Calculations on MgRbSbBr₆ [P312, trigonal] with r²SCAN yield a formation energy of -1.44 eV/atom.